Simulation summary

crystal, symmetry, method, remark, formation energy per atom [eV atom⁻¹], lab value
CaAgSi3, I4mm, DFT (PBEsol), -, -0.24, -
Fr3CsBr4Cl4, Amm2, r2SCAN+SOC, doubtful: it includes the strain energy of another functional's geometry, -1.56, -
MgCd4SSe4, Imm2, DFT (PBEsol), -, -0.72, -
BeCdZn2S4, I-42m, r2SCAN meta-GGA, -, -1.00, -
CsLiZnO2, I-4m2, r2SCAN meta-GGA, -, -1.68, -
Mn2W, C2/m, HSE06 hybrid DFT, doubtful, 0.41, -
KAgGeCl6, F-43m, vdW-DF, -, -1.31, -
Nb5Pt, C2/m, r2SCAN+SOC, -, -0.28, -
karrooite (MgTi2O5), Cmcm, SevenNet-l3i5 (machine-learned potential), -, -3.00, formation enthalpy = -2508.1 kJ/mol (298 K)
LaAuZn2Ge, I4mm, MS2, doubtful: it includes the strain energy of another functional's geometry, -0.61, -
ZrNbMoPd, F-43m, SCAN, -, -0.27, -
WInO4, C2/m, DFT (PBEsol), -, -1.90, -
ZnScIrPt, F-43m, SCAN+rVV10, -, -0.87, -
Al4Te3SeAt4, P1, HSE06+D3(BJ), -, -0.69, -
Rb2PdF3Br, Amm2, DFT (PBEsol), -, -1.94, -
In2SnS5, P1, optPBE-vdW, -, -0.50, -
K2Cd2STe2, C2/m, PET-OMAD-S (machine-learned potential), -, -0.77, -
Nb6CN2, P-31m, MS-PBEl, -, -0.78, -
W2TiSi2C5, P3m1, DFT (PBEsol), -, 0.22, -
HfV2Al4, I4/mmm, LAK, doubtful: it includes the strain energy of another functional's geometry, -0.42, -
BiAlSb2S6, R3m, r2SCAN+D3(BJ)-ATM, -, -0.53, -
Sn3As2SeS5, P1, DFT (PBEsol), -, -0.27, -
xenon dichloride, I4/mmm, rVV10, -, -0.11, -
Mg2Hg2ZnS5, R3m, HSE06 hybrid DFT, -, -0.90, -